Simulation summary

r²SCAN-D4//ωB97X-D3(BJ) run on gas-phase ligand-exchange reaction ReF6 + Al(CH3)3 → Re(CH3)F5 + Al(CH3)2F (remark: not checked against measurements; strong spin-orbit coupling is left out) finished: reaction enthalpy at 298 K = -94.8 kJ/mol
ωB97M(2)//PBE0-D3(BJ) run on gas-phase reaction Ge(OMe)4 + NH3 → Ge(NH2)(OMe)3 + MeOH (remark: not checked against measurements) finished: reaction enthalpy at 298 K = 23.3 kJ/mol
ωB97M-V//PBE0-D3(BJ) run on the gas-phase reaction Si(CH3)3(OC(CF3)(CHC(CF3)(O))) → Si(CH3)3(OH) + CF3CCC(CF3)O (remark: not checked against measurements) finished: reaction enthalpy at 298 K = 189.5 kJ/mol
r²SCAN-D4//ωB97X-D3(BJ) run on gas-phase ligand-exchange reaction SiCl4 + Al(C2H5)3 → SiCl3CH2CH3 + Al(C2H5)2Cl (remark: not checked against measurements) finished: reaction enthalpy at 298 K = -116.2 kJ/mol
PBE0-D3(BJ) run on the gas-phase reaction Se(OtBu)2 → Se(OH)(OtBu) + Me2C=CH2 (remark: not checked against measurements) finished: reaction enthalpy at 298 K = 76.2 kJ/mol, reaction entropy at 298 K and 1 bar = 196 J/(mol K)
ωB97M-V//PBE0-D3(BJ) run on gas-phase reaction Ge(OiPr)2 → Ge(OH)(OiPr) + propene (remark: not checked against measurements) finished: reaction enthalpy at 298 K = 59.7 kJ/mol, Gibbs energy of reaction at 298 K and 1 bar = 7 kJ/mol, Gibbs energy of reaction at 500 K and 1 bar = -31 kJ/mol, Gibbs energy of reaction at 700 K and 1 bar = -68 kJ/mol
PBE0-D3(BJ)//ωB97X-D3(BJ) run on gas-phase silylation TiCpCl3 + SiH4 → Ti(SiH3)CpCl2 + HCl (remark: not checked against measurements) finished: reaction enthalpy at 298 K = 128.8 kJ/mol
CCSD(T)//PBE0-D3(BJ) run on the gas-phase reaction Rh(MeCp)(CO)2 + H2 → RhH(CO)2 + MeCpH (remark: not checked against measurements) finished: reaction enthalpy at 298 K = 189.9 kJ/mol
PW6B95-D3(BJ)//ωB97X-D3(BJ) run on gas-phase reaction ScBr3 + N2H4 → Sc(NH2NH)Br2 + HBr (remark: the same calculation in ωB97M-V missed its lab check on transition metals' reaction enthalpies) finished: reaction enthalpy at 298 K = 20.5 kJ/mol
ωB97M(2)//PBE0-D3(BJ) run on gas-phase reaction IrF5 + SiH4 → IrHF4 + SiH3F (remark: not checked against measurements; spin-orbit coupling is treated only roughly; a ground state's spin is unsure) finished: reaction enthalpy at 298 K = -272.4 kJ/mol
PBE0-D3(BJ)//ωB97X-D3(BJ) run on gas-phase ligand-exchange reaction WOCl4 + SiH2Cl2 → WH(O)Cl3 + SiHCl3 (remark: not checked against measurements) finished: reaction enthalpy at 298 K = -16.1 kJ/mol
CCSD(T)//PBE0-D3(BJ) run on gas-phase reaction Rh(allyl)(CO)2 + H2 → RhH(CO)2 + propene (remark: not checked against measurements) finished: reaction enthalpy at 298 K = 112.1 kJ/mol
PBE0-D3(BJ) run on gas-phase reaction Zr(MeCp)2Me(OMe) + NH3 → Zr(MeCp)2(NH2)(OMe) + CH4 (remark: not checked against measurements) finished: reaction enthalpy at 298 K = -85.0 kJ/mol, reaction entropy at 298 K and 1 bar = -11 J/(mol K)
r²SCAN-D4//PBE0-D3(BJ) run on the gas-phase reaction CoCp(cod) + H2 → CoH(cod) + CpH, cod: 1,5-cyclooctadiene (remark: not checked against measurements; a ground state's spin is unsure) finished: reaction enthalpy at 298 K = 247.6 kJ/mol
CCSD(T)//PBE0-D3(BJ) run on the gas-phase reaction Sr(OEt)2 → Sr(OH)(OEt) + C2H4 (remark: not checked against measurements) finished: reaction enthalpy at 298 K = 52.0 kJ/mol
PBE0-D3(BJ)//ωB97X-D3(BJ) run on protolysis reaction WF6(g) + (CH3)3CNH2(g) → W((CH3)3CNH)F5(g) + HF(g) (remark: the same calculation in ωB97M-V missed its lab check on transition metals' reaction enthalpies) finished: reaction enthalpy at 298 K = 26.5 kJ/mol